Simulation summary

| compound | symmetry | system | method | remark | result |
|---|---|---|---|---|---|
| ordered Ba0.5Sr0.5TiO3 | #225 | +1.5% biaxial strain in the (001) plane | MACE-MPA-0 (machine-learned potential) | - | energy relative to the unstrained structure 5.554 meV atom⁻¹; average of the two in-plane principal stresses (tension taken as positive) 4.535 GPa |
| ordered Ga0.375Al0.625N | #8 | -1% biaxial strain in the (001) plane | MACE-MPA-0 (machine-learned potential) | - | energy relative to the unstrained structure 2.461 meV atom⁻¹; average of the two in-plane principal stresses (tension taken as positive) -3.596 GPa |
| ordered In0.5Ga0.5S | #187 | +2.25% biaxial strain in the (0001) plane | PBE+D3(BJ) | - | energy relative to the unstrained structure 7.261 meV atom⁻¹; average of the two in-plane principal stresses (tension taken as positive) 2.236 GPa |
| CuO (copper(II) oxide) | #131 | +3% shear strain between [110] and [001] | MACE-MPA-0 (machine-learned potential) | - | energy relative to the unstrained structure 0.487 meV atom⁻¹; shear stress 0.460 GPa |
| ordered Sc0.875In0.125N | #12 | +2.25% uniaxial strain along [010] | PET-OMAD-S (machine-learned potential) | - | energy relative to the unstrained structure 5.451 meV atom⁻¹; uniaxial stress (tension positive) 6.575 GPa |
| antiperovskite SnCa3O | - | +2.25% uniaxial strain along [001] | DFT (PBE) | - | energy relative to the unstrained structure 2.934 meV atom⁻¹; uniaxial stress (tension positive) 1.958 GPa |
| Mo2WC3 | #187 | +2% uniaxial strain along [1-100] | PET-MAD-S 1.6 (machine-learned potential) | - | energy relative to the unstrained structure 6.062 meV atom⁻¹; uniaxial stress (tension positive) 9.486 GPa |
| SnAuLi2 | #216 | +2.4% biaxial strain in the (111) plane | SevenNet-l3i5 (machine-learned potential) | - | energy relative to the unstrained structure 5.390 meV atom⁻¹; average of the two in-plane principal stresses (tension taken as positive) 1.995 GPa |
| AlCu2Ag2 | #160 | +2.4% uniaxial strain along [0001] | PET-MAD-S 1.6 (machine-learned potential) | - | energy relative to the unstrained structure 3.548 meV atom⁻¹; uniaxial stress (tension positive) 3.273 GPa |
| InAgI2 | - | free-standing 2D crystal, +0.8% uniaxial strain along a shortest lattice vector | DFT (PBE) | - | energy relative to the unstrained structure 0.076 meV atom⁻¹; uniaxial stress (tension positive) 0.092 N/m |
| LiCaGaAs2 | P3m1 | -2.4% biaxial strain in the (0001) plane | DFT (PBE) | - | energy relative to the unstrained structure 9.048 meV atom⁻¹; average of the two in-plane principal stresses (tension taken as positive) -2.815 GPa |
| In4BP5 | #8 | +1% biaxial strain in the (001) plane | PET-OMAD-S (machine-learned potential) | - | energy relative to the unstrained structure 1.722 meV atom⁻¹; average of the two in-plane principal stresses (tension taken as positive) 1.221 GPa |
| K2LiVS4 | Fddd | +2% biaxial strain in the (001) plane, other dimensions held | PET-MAD-S 1.6 (machine-learned potential) | - | energy relative to the unstrained structure 2.684 meV atom⁻¹; average of the two in-plane principal stresses (tension taken as positive) 0.792 GPa |
| GaAl2BAs4 | #111 | -1.2% biaxial strain in the (001) plane | MACE-MPA-0 (machine-learned potential) | - | energy relative to the unstrained structure 2.006 meV atom⁻¹; average of the two in-plane principal stresses (tension taken as positive) -1.284 GPa |
| ordered BaZr0.5Ti0.5O3 | #123 | +2.4% biaxial strain in the (001) plane | DFT (PBE) | - | energy relative to the unstrained structure 15.06 meV atom⁻¹; average of the two in-plane principal stresses (tension taken as positive) 6.826 GPa |
| Zn2As2O7 (zinc pyroarsenate) | #12 | +0.5% biaxial strain in the (100) plane | DFT (PBE) | - | energy relative to the unstrained structure 0.277 meV atom⁻¹; average of the two in-plane principal stresses (tension taken as positive) 0.900 GPa |
| CoRuMoNb | #47 | +2.4% biaxial strain in the (001) plane, other dimensions held | DFT (PBEsol) | doubtful | energy relative to the unstrained structure 27.65 meV atom⁻¹ |
| AlCdZn | #99 | -3% uniaxial strain along [110], other dimensions held | PET-OMat-S (machine-learned potential) | - | energy relative to the unstrained structure 4.395 meV atom⁻¹; uniaxial stress (tension positive) -2.619 GPa |
| Ni3Pt3Fe2 | #25 | +0.8% biaxial strain in the (001) plane | PET-OMat-S (machine-learned potential) | - | energy relative to the unstrained structure 1.660 meV atom⁻¹; average of the two in-plane principal stresses (tension taken as positive) 2.547 GPa |
| ordered W0.75Mo0.25O3 | #8 | +1.2% uniaxial strain along [100] | r2SCAN meta-GGA | - | energy relative to the unstrained structure 1.008 meV atom⁻¹; uniaxial stress (tension positive) 1.831 GPa |
| SnPSe3 | #14 | -3% uniaxial strain along [100] | PET-MAD-S 1.6 (machine-learned potential) | - | energy relative to the unstrained structure 3.563 meV atom⁻¹; uniaxial stress (tension positive) -1.424 GPa |
| Sc2AsPO8 | I-4m2 | -0.75% biaxial strain in the (001) plane | PET-OMat-S (machine-learned potential) | - | energy relative to the unstrained structure 0.912 meV atom⁻¹; average of the two in-plane principal stresses (tension taken as positive) -1.719 GPa |
| NiCo6Fe7 | #10 | +0.5% biaxial strain in the (001) plane | MEAM (force field) | - | energy relative to the unstrained structure 0.378 meV atom⁻¹; average of the two in-plane principal stresses (tension taken as positive) 1.053 GPa |
| NaCrO2 (sodium chromium oxide) | #12 | +2.25% shear strain between [010] and [001] | MACE-MPA-0+D3(BJ) (machine-learned potential) | - | energy relative to the unstrained structure 1.043 meV atom⁻¹; shear stress 1.399 GPa |